crystal, system, method, remark, ΔH_298 with respect to the isolated reactants [kJ/mol]
pre-abstraction complex for RhCl(CO)2 + H → Rh(CO)2 + HCl (gas phase), doublet, r²SCAN-D4//ωB97X-D3(BJ), not checked against measurements, -160.7
prereaction adduct in the vapor-phase silylation CuCl + Si2Cl6 → Cu(SiCl3) + SiCl4, singlet, PW6B95-D3(BJ)//ωB97X-D3(BJ), not checked against measurements, -82.2
an intermediate of the gas-phase ligand exchange Nb(CH3O)5 + BH3 → NbH(CH3O)4 + BH2OCH3, "singlet, with both the old and the new bonds", PBE0-D3(BJ)//ωB97X-D3(BJ), not checked against measurements, -147.0
intermediate of the gas-phase ligand exchange MoCp(CO)2(NO) + AlH3 → MoH(CO)2(NO) + AlH2Cp, "singlet, with both the old and the new bonds", PBE0-D3(BJ)//ωB97X-D3(BJ), not checked against measurements, -43.5
reactant complex of the gas-phase reaction HfCpCl3 + Si(NH2)3 → HfCpCl2 + SiCl(NH2)3, "doublet; second reactant: a molecular model of a K centre, which is a threefold Si with an unpaired electron; surface modeled: silicon nitride", PW6B95-D3(BJ)//ωB97X-D3(BJ), not checked against measurements; strong spin-orbit coupling is left out, -117.2
ligand-exchange intermediate for Ta(CH3)3Cl2(g) + AlH3(g) → TaH(CH3)3Cl(g) + AlH2Cl(g), "singlet, with both the old and the new bonds", ωB97M-V//ωB97X-D3(BJ), not checked against measurements, -88.3
reactant complex of the gas-phase reaction Ru(C2H5)Cp(CO)2 + Si(O)(OSiH3)3 → Ru(CH3CH)Cp(CO)2 + Si(OH)(OSiH3)3, "doublet; second reactant: a molecular model of a non-bridging oxygen, which is an Si-O radical; surface modeled: silica", r²SCAN-D4//ωB97X-D3(BJ), not checked against measurements, -117.9
reactant complex of the gas-phase oxidative addition RhCp(CO) + CH3CH2I → Rh(C2H5)CpI(CO), singlet, PBE0-D3(BJ)//ωB97X-D3(BJ), not checked against measurements, -127.4